Computed values

gaseous CuF(OH), name: fluoro(hydroxo)copper | CCSD(T)//ωB97X-D3(BJ) (remark: not checked against measurements) | ionization energy without geometry relaxation: 11.45 eV | vertical electron affinity (VEA): 3.06 eV | adiabatic EA: 3.13 eV | vertical detachment energy of the anion: 3.41 eV
gaseous BrCN, name: cyanogen bromide | CCSD(T)//ωB97X-D3(BJ) | ionization energy without geometry relaxation: 11.92 eV | AIE: 11.80 eV